Compound & Symmetry & Case & Functional & Remark & Result \\
\hline
Sr2LuFeO6 & Fm-3m & -1% biaxial strain in the (001) plane & DFT-HSE06 & not the ground state & maximum atom-resolved spin moment 2.806 μB \\
C3H4I2O2 & P2_1/c & at 1.5 GPa & DD-RSH-CAM & - & calculated band gap 5.14 eV \\
LaRu2Ge & Cmcm & - & DFT-r2SCAN & - & E_form -0.51 eV per atom \\
Ta2NbIr3Ga3 & Ama2 & - & DFT-PBEsol & - & cell volume per atom 15.2 Å^3/atom \\
Hf2Ti2In & Pmmm & +2% biaxial strain in the (001) plane & PET-OMAD-S (machine-learned potential) & - & elastic strain energy 7.063 meV/atom; mean biaxial stress (tension positive) 2.892 GPa \\
Ba6Zn2HgIn3 & Immm & - & rev-vdW-DF2 & - & calculated band gap 0.00 eV \\
PtSCl2 & P-1 & - & DD-RSH-CAM & - & calculated lowest direct band-gap energy E_dir 3.535 eV \\
Zr3TaGa2 & P-3m1 & - & PET-OMat-S (machine-learned potential) & - & bulk modulus B_0 117 GPa \\
SnAsS3 & R-3 & - & TPSSh & - & calculated band gap 1.47 eV \\
ordered Ba0.5Sr1.5Cd2Bi2S & Amm2 & at 3 GPa & DFT-r2SCAN & doubtful & mean density of states in a window of roughly ±0.4 eV centred on E_F 0.276 states/eV per atom \\
TaIrAgAl & F-43m & - & DFT-PBEsol & - & E_form -0.27 eV per atom \\
NaCrHfTe4 & Cm & spins ferromagnetic & MN15-L & - & calculated band gap 0.00 eV \\